* CdHgSe2 (space group P3m1), 2 + 2 superlattice: PET-OMAD-S+D3(BJ) (machine-learned potential) volume per atom 27.6 Å3/atom
* Mg$_{2}$CaSb$_{2}$ (space group P-3m1): WC ΔH$_{f}$ -0.74 eV/atom
* Sr$_{2}$Ba$_{2}$TeSe$_{3}$ (space group P4mm), 2 + 2 superlattice: PBE volume per atom 36.2 Å3/atom
* TiSrO$_{3}$ (space group P4mm): PBEsol calculated band gap 1.83 eV; vs lab value: TiSrO3 (perovskite): band gap = 3.2 eV (approximate value)
* PtS2, sheet, two layers, parallel, S over a deeper S: HSE06@PBE (remark: doubtful: the step to a band edge, which was taken from another method's bands, may not hold here) IP 5.90 eV
* CrTiHf$_{2}$N$_{4}$ (space group P-3m1), 2 + 2 superlattice: PBE ΔH$_{f}$ -1.15 eV/atom
* SSb₂SeTe, freestanding sheet: r2SCAN+D3(BJ) (remark: doubtful: it includes the strain energy of another functional's geometry) ΔH$_{f}$ -0.17 eV/atom
* SnTiO$_{4}$ (space group P-42$_{1}$m), 2 + 2 superlattice: r²SCAN calculated band gap 2.23 eV
* Pd (space group Fm-3m): r²SCAN calculated band gap 0.00 eV; vs lab value: band gap = 0 eV (a metal, no gap)
* BiSbS$_{3}$, atomically thin sheet, two layers, turned 180°, S over S: r2SCAN+D3(BJ) (remark: doubtful) IP 6.25 eV
* PtSe2, sheet, two layers, parallel, Se over a deeper Se: HSE06 IP 5.15 eV
* Pr2TaSbTe2 (space group P-4m2), 1 + 1 superlattice: PBEsol volume per atom 26.6 Å3/atom